Computed values

| formula | case | method | remark | estimated residual outward kinetic energy of SiF3 after escape, for a recoil energy of 20.31 eV [eV] | estimated residual outward kinetic energy of SiF3 after escape, for a recoil energy of 25.56 eV [eV] |
|---|---|---|---|---|---|
| Si0.5Ge0.5(100)-(2×1), with one H on each dimer atom, then modified (H replaced by F: 6.5 per nm²) | recoil ejection of Si from the surface, kick along the outward normal to the Si atom and not to its ligands, which has 3 Si-F and 1 Si-Ge bonds to the surface or its ligands and lies 0.98 Å below the highest atom, 1.22 nm² cell at 0 K | r2SCAN molecular dynamics | not checked against measurements; it's so stretched that it may come apart | 4.78 | 6.45 |